First-principles data

Formula; System; Theory; Remark; Result
diamond cubic silicon; interstitial Cu, charge 0, spin 1/2, about Td symmetry, nucleus: Si with 4 Si at 2.35 to 2.36 Å, 9.73 Å from the atom with the most spin, mean of 12 alike; r2SCAN on HSE06 geometries; "probably depends on the cell's size; the isotropic part lacks core polarization"; "isotropic ²⁹Si hyperfine coupling a -3.59 MHz; axial ²⁹Si hyperfine coupling b (A∥ = a + 2b) -0.32 MHz"
the reaction MoCp(CO)2(NO)* → MoCp(CO)(NO)* + CO* on Mo(110) precovered with 9.1 NH per nm²; 1.75 nm² cell; harmonic transition-state theory on r2SCAN+rVV10//rev-vdW-DF2; "the same calculation in rev-vdW-DF2 missed its lab check on clean surfaces' barriers; the layer has a lower arrangement that the search missed; the barrier may be too high, as the path starts above the reactants' lowest state; may be too fast, as any rise to the separated fragments isn't counted"; "log10 of the forward rate constant in s⁻¹ (200 °C) -1.7; log10 of the forward rate constant in s⁻¹ (300 °C) 1.0; log10 of the forward rate constant in s⁻¹ (400 °C) 2.9; log10 of the reaction probability per collision from the gas (300 °C, if the layer doesn't block it) 0.0"
C-type yttria; N-Si pair (N_O–Si_Y), in its lowest form at each charge; DD-r2SCAN; not checked against measurements; "lowest principal value of the elastic dipole (positive if it expands the crystal) (charge -2, Fermi level at the valence band top) -4.0 eV; middle principal value of the elastic dipole (positive if it expands the crystal) (charge -2, Fermi level at the valence band top) -1.6 eV; highest principal value of the elastic dipole (positive if it expands the crystal) (charge -2, Fermi level at the valence band top) 12.6 eV"
3C-gallium phosphide; Ga-on-P antisite defect, net spin 3 μB at charge +1 and 2 μB at charge 0; r²SCAN; "the spin is unsure; a lower electronic state was found; such values missed their lab check"; emission width at 0 K (electron capture at charge +1) 0.19 eV